Calculated properties

[DFT-HSE06] Sr3Hf3Sb2P4 (space group P-1), on the lattice of Ba3Hf3Sb2P4: calculated band gap Eg = 0.00 eV
[DFT-HSE06] chalcostibite copper antimony disulphide (space group Pnma): calculated band gap Eg = 1.60 eV [experiment: band gap 1.5 eV (approximate)]
[TASK] Ba1 Cu2 S4 Si1 (space group I4̄2m): calculated band gap Eg = 2.23 eV
[HSE12s] In1 N4 Sc3 (space group Pm3̄m), at 2.5 GPa: calculated band gap Eg = 1.52 eV
[DFT-r2SCAN] Cu2 Ni1 Ta1 (space group P4/mmm), on the lattice of TaNiAl2: calculated band gap Eg = 0.00 eV
[HSE06+D3(BJ)] ScBr2I (space group C2/m), at 2 GPa: calculated band gap Eg = 2.66 eV
[DD-r2SCANH] zinc-blende cadmium(II) selenide (space group F4̄3m), -0.8% uniaxial strain along [111]: calculated band gap Eg = 1.52 eV [experiment: unstrained CdSe (zincblende, F-43m): band gap 1.7 eV (300 K)]
[DFT-HSE06] K2AgSb (space group Cmcm), -0.75% uniaxial strain along [100]: calculated band gap Eg = 1.68 eV
[DFT-r2SCAN] Al1 Ga4 In2 P7 (space group Imm2), +2% uniaxial strain along [100], other dimensions held: calculated band gap Eg = 1.48 eV
[mBEEF] Ag2 Al1 Pd2 (space group I4/mmm): calculated band gap Eg = 0.00 eV
[HSE12s] silicon(IV) selenide (SiSe₂) (space group P3̄m1): calculated band gap Eg = 1.08 eV [experiment: SiSe2 (phase not stated): band gap 2.4 eV]
[DFT-r2SCAN] Ge1 Ir6 Si1 (space group I4̄2m), +0.75% uniaxial strain along [001]: calculated band gap Eg = 0.00 eV